Calculated properties

Within HISS, the (0001) surface of IrZn2Ge [P63/mmc] (16.4 Å film) is found to have a DOS within ~0.2 eV of E_F of 0.151 states/eV per atom.